[r²SCAN+rVV10] cubic rocksalt (B1) ZnO with sodium and scandium substituting 4.17% and 4.17% of the cations, respectively, zero stress, one Zn₄₄Na₂Sc₂O₄₈ special quasirandom structure (SQS): mean net Bader charge of Zn = 1.33 e, mean net Bader charge of Sc = 2.07 e, mean net Bader charge of Na = 0.85 e, mean net Bader charge of O = -1.34 e